Computed values

crystal, space group, case, functional, "shortest As–P bond length, q = +2 [Å]", As dopant offset from the lattice site at q = +2 [Å], "shortest As–P bond length, q = -1 [Å]", As dopant offset from the lattice site at q = -1 [Å]
Ga3AlP4, P-43m, "As on Al's site, an ordered alloy", DD-RSH-CAM, 2.34, 0.01, 2.38, 0.99